DFT results

When SrPdPb3 [I4mm] is calculated with DFT (r2SCAN), the elastic constant C44 is 4.60 GPa and the νH is 0.453.

We ran DFT-PBEsol on Mn2P2O7 [P21/c] (remark: doubtful) and found that its conduction-band effective mass is 2.89 m_0.